C15b YbCu4In; r2SCAN meta-GGA; R(450 nm): 58 %; R(550 nm): 69 %; R(633 nm): 59 %; R(650 nm): 56 %
rhombohedral Sc4SeS2 (R-3m); r2SCAN meta-GGA; R(450 nm): 29 %; R(550 nm): 42 %; R(633 nm): 59 %; R(650 nm): 60 %
TiTaIn2 (P4/mmm); r2SCAN meta-GGA; R(450 nm): 46 %; R(550 nm): 48 %; R(633 nm): 50 %; R(650 nm): 51 %
tetragonal ScZn2In (P4/mmm); r2SCAN meta-GGA; R(450 nm): 56 %; R(550 nm): 54 %; R(633 nm): 54 %; R(650 nm): 54 %
orthorhombic Ta6NiRu5 (Immm); r2SCAN meta-GGA; R(450 nm): 56 %; R(550 nm): 52 %; R(633 nm): 53 %; R(650 nm): 53 %
Sc3Mg3PdAu2 (P-62m); r2SCAN meta-GGA; R(450 nm): 51 %; R(550 nm): 59 %; R(633 nm): 63 %; R(650 nm): 64 %
orthorhombic CaIn5 (Immm); r2SCAN meta-GGA; R(450 nm): 83 %; R(550 nm): 83 %; R(633 nm): 84 %; R(650 nm): 84 %
BaMgAgZn2 (Imm2); r2SCAN meta-GGA; R(450 nm): 63 %; R(550 nm): 57 %; R(633 nm): 74 %; R(650 nm): 75 %
hexagonal Y3NiIr2In3 (P-62m); r2SCAN meta-GGA; R(450 nm): 51 %; R(550 nm): 55 %; R(633 nm): 53 %; R(650 nm): 54 %
hexagonal SrCo2Si (P63/mmc); r2SCAN meta-GGA; R(450 nm): 50 %; R(550 nm): 47 %; R(633 nm): 47 %; R(650 nm): 51 %
monoclinic Sc4CTe2Se (P2/m); r2SCAN meta-GGA; R(450 nm): 32 %; R(550 nm): 31 %; R(633 nm): 29 %; R(650 nm): 29 %
monoclinic Ca2Zn3Al (Cm); r2SCAN meta-GGA; R(450 nm): 60 %; R(550 nm): 69 %; R(633 nm): 67 %; R(650 nm): 66 %